Calculated properties

| Compound | System | Method | Remark | Result |
|---|---|---|---|---|
| the reaction CoI2* → CoI* + I* on Al/Co-terminated CoAl(110) | - | harmonic transition-state theory on rev-vdW-DF2 | this method missed its lab check on barriers | log10 of the forward rate constant in s⁻¹ (200 °C) 8.2; log10 of the forward rate constant in s⁻¹ (300 °C) 9.0; log10 of the forward rate constant in s⁻¹ (400 °C) 9.5 |
| reaction Pt(cyclo[CH2CH2CHCHCH2CHCHCH])(CH3)2* → Pt(CH3)2* + cyclo[CH2CH2CHCHCH2CHCHCH]* on Si-terminated PtSi(011) (axes b < a < c) | - | harmonic transition-state theory on optB88-vdW//rev-vdW-DF2 | the same calculation in rev-vdW-DF2 missed its lab check on barriers; the saddle is mainly another motion than the bond's breaking | log10 of the forward rate constant in s⁻¹ (200 °C) 3.6; log10 of the forward rate constant in s⁻¹ (300 °C) 5.3; log10 of the forward rate constant in s⁻¹ (400 °C) 6.5 |
| reaction Ru(cymene)(chd)* → Ru(cyclo[C(C(CH3)2)CHCHC(CH3)CHCH])(chd)* + H* on Ru(0001) precovered with 0.6 cymene per nm² | 1.59 nm² cell, chd: 1,3-cyclohexadiene, cymene: p-cymene | harmonic transition-state theory on RPBE//rev-vdW-DF2 | may be too fast, as any rise to the separated fragments isn't counted; the reactant is unbound in this method, so this means little | log10 of the forward rate constant in s⁻¹ (200 °C) 9.4; log10 of the forward rate constant in s⁻¹ (300 °C) 10.0; log10 of the forward rate constant in s⁻¹ (400 °C) 10.5 |
| H loss from (CH<sub>3</sub>)<sub>3</sub>CN* to give CH<sub>3</sub>C(CH<sub>2</sub>)(CH<sub>3</sub>)N* and H* on the N-terminated (10-11) facet of epsilon-TaN | - | harmonic transition-state theory on RPBE//rev-vdW-DF2 | - | log10 of the forward rate constant in s⁻¹ (200 °C) 0.3; log10 of the forward rate constant in s⁻¹ (300 °C) 2.4; log10 of the forward rate constant in s⁻¹ (400 °C) 3.8; log10 of the backward rate constant in s⁻¹ (300 °C, per site at unit coverages) -0.5 |
| the reaction CO* → C* + O* on Mo(111) | - | harmonic transition-state theory on r2SCAN+rVV10//rev-vdW-DF2 | the same calculation in rev-vdW-DF2 missed its lab check on barriers | log10 of the forward rate constant in s⁻¹ (200 °C) 6.3; log10 of the forward rate constant in s⁻¹ (300 °C) 7.4; log10 of the forward rate constant in s⁻¹ (400 °C) 8.2; log10 of the backward rate constant in s⁻¹ (300 °C, per site at unit coverages) -1.0; log10 of the reaction probability per collision from the gas (300 °C) 0.0 |
| the reaction cyclo[CH(SiH)CHCHCHCH]* → cyclo[CH(Si)CHCHCHCH]* + H* on Si-terminated TaSi2(10-12) | - | harmonic transition-state theory on r2SCAN+rVV10//rev-vdW-DF2 | the same calculation in rev-vdW-DF2 missed its lab check on barriers | log10 of the forward rate constant in s⁻¹ (200 °C) 13.0; log10 of the forward rate constant in s⁻¹ (300 °C) 13.0; log10 of the forward rate constant in s⁻¹ (400 °C) 13.0; log10 of the backward rate constant in s⁻¹ (300 °C, per site at unit coverages) 10.4 |
| the reaction AlHCl2* → AlHCl* + Cl* on Al-terminated Al3Ta(110) | - | harmonic transition-state theory on r2SCAN+rVV10//rev-vdW-DF2 | the same calculation in rev-vdW-DF2 missed its lab check on barriers | log10 of the forward rate constant in s⁻¹ (200 °C) 6.5; log10 of the forward rate constant in s⁻¹ (300 °C) 7.6; log10 of the forward rate constant in s⁻¹ (400 °C) 8.4; log10 of the backward rate constant in s⁻¹ (300 °C, per site at unit coverages) 12.7; log10 of the reaction probability per collision from the gas (300 °C) 0.0 |
| splitting of CHCHC* into co-products CHC* and CH* on the (111) face of rhodium | - | harmonic transition-state theory on RPBE//rev-vdW-DF2 | - | log10 of the forward rate constant in s⁻¹ (200 °C) 1.6; log10 of the forward rate constant in s⁻¹ (300 °C) 3.7; log10 of the forward rate constant in s⁻¹ (400 °C) 5.2; log10 of the backward rate constant in s⁻¹ (300 °C, per site at unit coverages) 2.5 |
| the reaction CoCp(CO)2* → CoCp(CO)* + CO* on Co(0001) | - | harmonic transition-state theory on rev-vdW-DF2 | this method missed its lab check on barriers | log10 of the forward rate constant in s⁻¹ (200 °C) 11.4; log10 of the forward rate constant in s⁻¹ (300 °C) 11.7; log10 of the forward rate constant in s⁻¹ (400 °C) 11.9; log10 of the backward rate constant in s⁻¹ (300 °C, per site at unit coverages) 7.8; log10 of the reaction probability per collision from the gas (300 °C) 0.0 |
| splitting of CNCNC* into co-products CNC* and CN* on the (111) face of nickel | - | harmonic transition-state theory on RPBE//rev-vdW-DF2 | - | log10 of the forward rate constant in s⁻¹ (200 °C) 6.7; log10 of the forward rate constant in s⁻¹ (300 °C) 7.9; log10 of the forward rate constant in s⁻¹ (400 °C) 8.8; log10 of the backward rate constant in s⁻¹ (300 °C, per site at unit coverages) 6.7 |
| the reaction MoO(OH)Br2* → MoOBr2* + OH* on Si-terminated hexagonal MoSi2(10-11) | - | harmonic transition-state theory on RPBE//rev-vdW-DF2 | - | log10 of the forward rate constant in s⁻¹ (200 °C) 9.7; log10 of the forward rate constant in s⁻¹ (300 °C) 10.3; log10 of the forward rate constant in s⁻¹ (400 °C) 10.7; log10 of the backward rate constant in s⁻¹ (300 °C, per site at unit coverages) 3.2 |
| breakdown of H<sub>2</sub> already adsorbed on mixed hafnium/nitrogen-terminated HfN(100) into 2 adsorbed hydrogen atoms | - | harmonic transition-state theory on r2SCAN+rVV10//rev-vdW-DF2 | the same calculation in rev-vdW-DF2 missed its lab check on barriers; the program warned about an electronic state | log10 of the forward rate constant in s⁻¹ (200 °C) 7.9; log10 of the forward rate constant in s⁻¹ (300 °C) 8.6; log10 of the forward rate constant in s⁻¹ (400 °C) 9.0; log10 of the backward rate constant in s⁻¹ (300 °C, per site at unit coverages) 1.1; log10 of the reaction probability per collision from the gas (300 °C) -3.4 |
| reaction TiCpNCl* → TiCpCl* + N* on N/Ti-terminated TiN(100) | - | harmonic transition-state theory on r2SCAN+rVV10//rev-vdW-DF2 | the same calculation in rev-vdW-DF2 missed its lab check on barriers | log10 of the forward rate constant in s⁻¹ (200 °C) -15.7; log10 of the forward rate constant in s⁻¹ (300 °C) -10.7; log10 of the forward rate constant in s⁻¹ (400 °C) -7.2; log10 of the backward rate constant in s⁻¹ (300 °C, per site at unit coverages) 11.1 |
| reaction Ti(CH3)2Cp2* + H* → Ti(CH3)2(Cp)* + CpH* on Si-terminated C54-TiSi2(111) | - | harmonic transition-state theory on rev-vdW-DF2 | this method missed its lab check on barriers; only an estimate, as no saddle converged | log10 of the forward rate constant in s⁻¹ (200 °C, per site at unit coverages) -7.4; log10 of the forward rate constant in s⁻¹ (300 °C, per site at unit coverages) -3.8; log10 of the forward rate constant in s⁻¹ (400 °C, per site at unit coverages) -1.2; log10 of the backward rate constant in s⁻¹ (300 °C, per site at unit coverages) -1.7 |
| decomposition of CH<sub>2</sub>C(O)CHCC* to CH<sub>2</sub>CCHCC* and O* on the Sc/Si-terminated (010) surface of ScSi indexed with c < a < b | - | harmonic transition-state theory on RPBE//rev-vdW-DF2 | - | log10 of the forward rate constant in s⁻¹ (200 °C) -2.7; log10 of the forward rate constant in s⁻¹ (300 °C) 0.1; log10 of the forward rate constant in s⁻¹ (400 °C) 2.1 |
| the reaction cyclo[C(CHCH)CCHCHCH]* → cyclo[C(CCH)CCHCHCH]* + H* on Ir(211) | - | harmonic transition-state theory on r2SCAN+rVV10//rev-vdW-DF2 | the same calculation in rev-vdW-DF2 missed its lab check on barriers | log10 of the forward rate constant in s⁻¹ (200 °C) 8.1; log10 of the forward rate constant in s⁻¹ (300 °C) 9.0; log10 of the forward rate constant in s⁻¹ (400 °C) 9.7; log10 of the backward rate constant in s⁻¹ (300 °C, per site at unit coverages) 3.6 |
| the reaction MoO2(NH3)* → MoO2* + NH3* on Mo/N-terminated β-Mo2N(001) | - | harmonic transition-state theory on rev-vdW-DF2 | this method missed its lab check on barriers | log10 of the forward rate constant in s⁻¹ (200 °C) 6.1; log10 of the forward rate constant in s⁻¹ (300 °C) 7.3; log10 of the forward rate constant in s⁻¹ (400 °C) 8.2 |
| reaction Hacac* → acac* + H* on Al/Rh-terminated RhAl(110) | Hacac: acetylacetone (enol), acac: acetylacetonate | harmonic transition-state theory on r2SCAN+rVV10//rev-vdW-DF2 | the same calculation in rev-vdW-DF2 missed its lab check on barriers | log10 of the forward rate constant in s⁻¹ (200 °C) 10.6; log10 of the forward rate constant in s⁻¹ (300 °C) 11.2; log10 of the forward rate constant in s⁻¹ (400 °C) 11.5; log10 of the backward rate constant in s⁻¹ (300 °C, per site at unit coverages) 3.4; log10 of the reaction probability per collision from the gas (300 °C) 0.0 |
| the reaction CNH2* → CNH* + H* on Ni/Si-terminated NiSi(010) (axes b < a < c) | - | harmonic transition-state theory on r2SCAN+rVV10//rev-vdW-DF2 | the same calculation in rev-vdW-DF2 missed its lab check on barriers | log10 of the forward rate constant in s⁻¹ (200 °C) 2.8; log10 of the forward rate constant in s⁻¹ (300 °C) 4.6; log10 of the forward rate constant in s⁻¹ (400 °C) 6.0; log10 of the backward rate constant in s⁻¹ (300 °C, per site at unit coverages) 4.0 |
| WOF<sub>4</sub> + H → WOF<sub>3</sub> + HF reaction with all species adsorbed on W(110) | - | harmonic transition-state theory on r2SCAN+rVV10//rev-vdW-DF2 | the same calculation in rev-vdW-DF2 missed its lab check on barriers; the saddle is only one stage's, and another may be higher; a lower path, on which other bonds change too, may exist; DFT didn't follow the whole path | log10 of the forward rate constant in s⁻¹ (200 °C, per site at unit coverages) -8.9; log10 of the forward rate constant in s⁻¹ (300 °C, per site at unit coverages) -5.0; log10 of the forward rate constant in s⁻¹ (400 °C, per site at unit coverages) -2.3; log10 of the backward rate constant in s⁻¹ (300 °C, per site at unit coverages) 2.7 |
| the reaction Co(Cp)* → Co(cyclo[CCHCHCHCH])* + H* on Si-terminated CoSi2(111) | - | harmonic transition-state theory on rev-vdW-DF2 | this method missed its lab check on barriers | log10 of the forward rate constant in s⁻¹ (200 °C) -6.0; log10 of the forward rate constant in s⁻¹ (300 °C) -2.7; log10 of the forward rate constant in s⁻¹ (400 °C) -0.4; log10 of the backward rate constant in s⁻¹ (300 °C, per site at unit coverages) 1.4 |
| reaction Ti(N(CH3)2)2* → Ti(N(CH3)2)* + N(CH3)2* on Al-terminated Al3Ti(110) | - | harmonic transition-state theory on rev-vdW-DF2 | this method missed its lab check on barriers | log10 of the forward rate constant in s⁻¹ (200 °C) 2.2; log10 of the forward rate constant in s⁻¹ (300 °C) 4.1; log10 of the forward rate constant in s⁻¹ (400 °C) 5.3 |
| splitting of chemisorbed CH<sub>3</sub>C(O)CHC(CH<sub>2</sub>)O into adsorbed CH<sub>3</sub>CCHC(CH<sub>2</sub>)O and an oxygen adatom on Al-terminated θ-CuAl<sub>2</sub>(001) | - | harmonic transition-state theory on rev-vdW-DF2 | this method missed its lab check on barriers | log10 of the forward rate constant in s⁻¹ (200 °C) 10.8; log10 of the forward rate constant in s⁻¹ (300 °C) 11.3; log10 of the forward rate constant in s⁻¹ (400 °C) 11.6; log10 of the backward rate constant in s⁻¹ (300 °C, per site at unit coverages) 0.8 |
| reaction Al(CH3)* → Al* + CH3* on Al/Ni-terminated NiAl(110) precovered with 12.8 Al per nm² | 0.94 nm² cell | harmonic transition-state theory on r2SCAN+rVV10//rev-vdW-DF2 | the same calculation in rev-vdW-DF2 missed its lab check on clean surfaces' barriers | log10 of the forward rate constant in s⁻¹ (200 °C) 4.9; log10 of the forward rate constant in s⁻¹ (300 °C) 6.2; log10 of the forward rate constant in s⁻¹ (400 °C) 7.0 |